Computed values

2,3-dimethyl-1,3-butadiene adsorbed on bare Cu(111), coverage 1.14 per nm², intact / r²SCAN+rVV10 / distortion energy of the surface on adsorption: 0.16 eV / adsorbate deformation energy: 1.15 eV / interaction energy between the deformed adsorbate and the deformed surface: -2.40 eV / E_ads,nl (nonlocal dispersion part of the adsorption energy): -0.64 eV